With DFT-r2SCAN, we obtain for CaNi3PdGa6 in Amm2, no. 38 a mean nearest-neighbour (NN) distance of nickel for a coordination number of 8 of 2.502 Å.